Computed values

Within DFT (r2SCAN), Ni₂Ge (001) in No. 62 (terminated by Ni over Ge) is found to have a mean in-plane tensile surface stress of 2.5 N/m.